ωB97M-V//ωB97X-D3(BJ) gives the pre-reactive complex for gas-phase ligand exchange between VCl4 and Zn(C2H5)2 to form V(C2H5)Cl3 and Zn(C2H5)Cl (doublet spin state) (remark: not checked against measurements) a ΔH(298 K) relative to separated reactants of -18.6 kJ mol⁻¹. HISS gives a complex of phosphorus replacing silicon and hydrogen at an interstitial site (P_Si–H_i) in alpha-quartz SiO2 (μ_tot(q = +1) = 1 μB, μ_tot(q = 0) = 0 μB, q = +1 in a metastable atomic configuration) (remark: one charge is never the lowest (negative U)) a mass-weighted atomic displacement between the relaxed +1 and 0 charge states of 4.47 amu^½ Å and a peak atomic displacement for the +1/0 charge-state pair of 0.78 Å. PBE0-D3(BJ)/SMD//B3LYP-D4 gives the aqueous cleavage of the Si-N bond of SiF2-NH in the ring SiF2NH(SiH2NH) (a cluster model of silicon nitride) by HF with H3O⁺ (3 further explicit waters, etchant at 1 mol/L, its parts already together, associative path) (remark: this method missed its lab check) a complexation free energy at 25 °C (reactant complex minus separated reactants) of 25.9 kJ mol⁻¹, a relative free energy ΔG of the adduct IM1 at 25 °C (separated reactants taken as zero) of -75.5 kJ mol⁻¹, a ΔG(separated reactants → adduct Int2) at 25 °C of -73.9 kJ mol⁻¹ and a free energy of the product complex with respect to the isolated reactants at 25 °C of -132.4 kJ mol⁻¹. B2GP-PLYP-D3(BJ)//ωB97X-D3(BJ) predicts that gaseous MnCp(CO)(SMe2)⁺ (sextet, cation of: carbonyl(cyclopentadienyl)(dimethyl sulfide)manganese) (remark: a ground state's spin is unsure) has an electronic energy of the quartet relative to the sextet of 0.23 eV. harmonic transition-state theory on optB88-vdW//rev-vdW-DF2 gives the reaction Co(Me-amd)2* → Co(CH3NC(CH3)NCH2)(Me-amd)* + H* on Co/Si-terminated CoSi(100) precovered with 2.6 Me-amd per nm² (1.56 nm² cell, Me-amd: N,N'-dimethylacetamidinate) (remark: the same calculation in rev-vdW-DF2 missed its lab check on clean surfaces' barriers; the surface itself rearranges; the layer rearranges into a higher form than its reference, and a lower one may exist; any barrier to entering the layer is left out; may be too fast, as any rise to the separated fragments isn't counted) a log10 of the reactive sticking coefficient at 300 °C, neglecting site blocking by the layer of -6.0. rev-vdW-DF2 predicts that the reaction Ru(cymene)(tmm)* → Ru(CH2C(CH)CH2)(cymene)* + H* on Ru(0001) precovered with 7.5 NH per nm² (1.59 nm² cell, cymene: p-cymene, tmm: trimethylenemethane) (remark: this method missed its lab check on clean surfaces' barriers; the layer has a lower arrangement that the search missed) has a forward barrier E_a,fwd, referenced to the adsorbed reactant of 0.86 eV. detailed balance with unit sticking on RPBE//rev-vdW-DF2 gives CH3NC(CH3)NCH2 adsorbate on NiAl(100), Al-terminated (remark: the same calculation in rev-vdW-DF2 missed its lab check on binding energies) a log₁₀ of the desorption rate coefficient in s⁻¹ at 200 °C of -11.4, a log₁₀ of the desorption rate coefficient in s⁻¹ at 300 °C of -6.0 and a log₁₀ of the desorption rate coefficient in s⁻¹ at 400 °C of -2.2. DFT-HSE06 predicts that an N vacancy near the SiO2/Al0.25Ga0.75N interface, polar faces of Al0.25Ga0.75N (Al0.25Ga0.75N side of interface 2, the N-face (000-1) of Al0.25Ga0.75N facing SiO2, 5.8 Å in, 2 Al and 2 Ga neighbours) (remark: one site in one model; includes a wider rearrangement of the stack; this method missed its lab check; includes rebonding) has a Franck–Condon (vertical) charge transition level, 0 → -1, above the Al0.25Ga0.75N valence band edge of 4.27 eV, an energy gained by relaxing the defect in charge state -1 from the geometry of charge state 0 of 0.77 eV, a Franck–Condon (vertical) charge transition level, -1 → 0, above the Al0.25Ga0.75N valence band edge of 2.67 eV, an energy gained by relaxing the defect in charge state 0 from the geometry of charge state -1 of 0.82 eV and a ΔQ between the relaxed geometries of charge states 0 and -1 of 5.5 amu^½ Å. r2SCAN on HSE06 geometries predicts that a complex of aluminum replacing hafnium and yttrium replacing hafnium (AlHf–YHf) in ferroelectric orthorhombic HfO2 (charge -1, spin 1/2, about C1 symmetry, nucleus: Hf with 7 O at 2.06 to 2.22 Å, 3.58 Å from the atom with the most spin) (remark: this charge is never the stable one; the electron may be partly the host's own) has a Voronoi spin population of the atom of -0.002 electrons. r2SCAN with HSE06 band edges predicts that molybdenum replacing magnesium (MoMg) in ordered Mg0.25Zn0.75Se in P-43m, #215 (ordered alloy) (remark: such peaks were too low in GaN) has an E_em (radiative e⁻ capture, initial charge +2) of 1.04 eV. HSE06 on r2SCAN geometries gives Se substituting for Ge at the Lomer dislocation in Ge in Fd-3m, #227 (Burgers vector 1/2⟨110⟩, line along ⟨110⟩, glide plane (001), core structure: 5/7 ring, one defect per 16.1 Å of line) (remark: the same calculation in r2SCAN missed its lab check in Si; may be much too strong, as the cell's other dislocations add to the shear; an electronic state is unsure; the crystal between the cell's cores is strongly sheared) a dislocation binding energy for a Fermi level 0.05 eV above the valence band maximum, positive if attractive of 0.73 eV and a dislocation binding energy for a Fermi level 0.14 eV above the valence band maximum, positive if attractive of 0.73 eV. DFT-PBEsol gives antisite disorder in Sc2Al in P63/mmc (long-range order parameter 0.01, where 1 is ordered and 0 random) (remark: the lattice partly rebuilt itself on relaxing; a cell changed shape, which a film might not allow) an atomic RMSD from ideal lattice sites of 0.79 Å and a maximum principal strain of any cell against the equal-volume ideal crystal, uncertainty up to 2 percentage points of 3.3 %. DFT-r2SCAN gives gallium on the arsenic site near the interface of Al2O3 on cation-terminated In0.5Ga0.5As(001) (2.6 Å into the In0.5Ga0.5As from interface 1, the upper cation-terminated (001) face of In0.5Ga0.5As against Al2O3, site bonded to 2 Ga + 2 In) (remark: one site in one model; one charge is only metastable; includes a wider rearrangement of the stack; the same calculation in HSE06 missed its lab check) an E_t − E_v (-1/-2), In0.5Ga0.5As of 0.73 eV. HISS predicts that a near-interface oxygen vacancy in the Al2O3/In-terminated InP(001) stack (0.7 Å into the amorphous Al2O3 from interface 2, the lower cation-terminated (001) face of InP against Al2O3, at a site bonded to 2 Al + 1 In) (remark: one site in one model; a metastable level in HSE06; a lower structure may be missing; the same calculation in HSE06 missed its lab check) has an E_t − E_v (+2/+1), InP of 0.72 eV. DFT-r2SCAN gives vacancy-mediated magnesium diffusion in IrAl in Pm-3m, #221 (substitutional on the Ir site, paired with V_Ir) (remark: this method missed its lab check; the ideal crystal is unstable in this method; an upper bound) an extrinsic diffusion activation energy (fixed vacancy concentration) of 5.02 eV. HSE06+rVV10 on r2SCAN+rVV10 geometries predicts that one V atom on free-standing graphene with a six-atom hole (one ring) whose 6 rim atoms each carry one F (remark: the same calculation in r2SCAN+rVV10 missed its lab check) has a saddle-point energy for permeation relative to the free atom of -0.84 eV and a saddle-point energy for permeation through the sheet, relative to an adatom on the pristine sheet of -0.08 eV. DFT-HSE06 gives F on N's site next to Ge on Ga's site in wurtzite GaN in P63mc (net spin 0 μB at charge +3 and 1 μB at charge +2) (remark: one charge is never the lowest (negative U); the pair isn't bound at some charges; one vibration describes it poorly; such barriers missed their lab check, and real ones can be far lower) an E_b,p (classical, CC diagram, q = +2 before capture) of 0.00 eV. HSE06 on r2SCAN geometries gives an O atom (bonded to 3 In and 1 Zn at 2.02 to 2.30 Å) in amorphous In-Ga-Zn oxide (In:Ga:Zn = 10:1:1) (defect-free, quenched sample 6) (remark: such values missed their lab check; a learned potential made the glass) a C_Q(¹⁷O) of 2.96 MHz. ωB97M-V/SMD//B3LYP-D4 with no outer waters predicts that the [TiF3(OH)2]²⁻ anion in water (five-coordinate trigonal bipyramid, doublet state) has a smallest Ti–F Wiberg bond index (WBI) of 0.42, a highest titanium–fluorine Wiberg bond order of 0.59 and a Ti–OH Wiberg bond index of 0.64. r2SCAN-D4//ωB97X-D3(BJ) (ωB97X-V for some structures) predicts that the product complex for the gas-phase ligand-exchange reaction WHBr4 + AlH3 → WH2Br3 + AlH2Br (doublet spin state) (remark: not checked against measurements; strong spin-orbit coupling is left out) has a ΔH(298 K) relative to separated reactants of -218.4 kJ mol⁻¹. ωB97X-D3(BJ) gives WH3F3 + AlH3 → WH4F2 + AlH2F (gas-phase ligand exchange) a newly formed W–H bond distance in product 1 of 1.68 Å, a BO_Mayer(W–H) of the new bond in product 1 of 0.91, a Hirshfeld stockholder charge on the first product's tungsten atom of 0.62 e, an Al-F distance (new bond, second product) of 1.66 Å, an Al-F Mayer BO (bond formed, product 2) of 1.08 and a net charge on Al in the second product from Hirshfeld population analysis of 0.61 e. harmonic transition-state theory on RPBE//rev-vdW-DF2 predicts that the reaction CH3OH* → CH3* + OH* on Ir(111) precovered with 1.9 hfac per nm² (1.61 nm² cell, hfac: hexafluoroacetylacetonate) (remark: the layer rearranges into a higher form than its reference, and a lower one may exist) has a base-10 logarithm of the per-site reverse rate constant in s⁻¹ at 300 °C and unit coverages of -3.4. transition-state theory on rev-vdW-DF2 predicts that an isolated Sn adatom on θ-TaN (0001) whose next N sites are all taken by NH (remark: the same calculation in r2SCAN+rVV10 missed its lab check on barriers; an idealized termination) has a Γ_hop per path in the easiest direction at 25 °C of 1.3e+06 s⁻¹, a Γ_hop per path in the easiest direction at 100 °C of 2.6e+07 s⁻¹, a Γ_hop per path in the easiest direction at 250 °C of 7.8e+08 s⁻¹ and a Γ_hop per path in the easiest direction at 400 °C of 5.1e+09 s⁻¹. r2SCAN+rVV10 predicts that the reaction HF(g) → HF(surface, split or whole) on diamond(100)-2×1 with two H per dimer (one per atom) and an adsorbed HF coverage of 3.0 nm⁻² (periodic surface cell, 1.01 nm² in area) (remark: this method missed its lab check on metals; a rebuilt layer, which a real surface needn't reach) has a mean reaction energy between zero coverage and this coverage of 0.03 eV and a mean reaction energy between 2.0 nm⁻² and this coverage of -0.50 eV.